We ran r²SCAN molecular dynamics on the recoil ejection of F from the surface of Si(100)-(2×1), with one H on each dimer atom, then modified (H replaced by F: 6.8 per nm²) (kick along the outward normal to the F atom, which has 1 F-Si bond to the surface and is outermost, 1.18 nm² cell at 0 K, one trajectory after a recoil of 6.914 eV) and found that its rise of the F (at 6.73 fs) is 0.53 Å, its rise of the F (at 14.88 fs) is 1.06 Å, its rise of the F (at 25.39 fs) is 1.58 Å, its rise of the F (at 36.53 fs) is 2.01 Å, its rise of the F (at 53.04 fs) is 2.52 Å and its rise of the F (at 72.19 fs) is 3.02 Å.